Computed values

Within HSE06, O interstitial near the amorphous HfO2/amorphous In2O3 interface (inside the amorphous In2O3 film, 6.8 Å off interface 1, +2 state bonded to 1 indium and 2 oxygen, -2 state bonded to 4 indium) (remark: one site in one model; a metastable level; the glass itself may hold the carrier; the defect moves or rebonds away from this site; this method missed its lab check; includes rebonding) is found to have a vertical trap level E_T − E_V(a-In2O3) for charge +1 → 0 of 2.75 eV, an ionic relaxation energy in charge state 0 after a vertical transition from charge state +1 of 1.61 eV and a mass-weighted displacement ΔQ between charge states +1 and 0 of 12.2 amu^½ Å.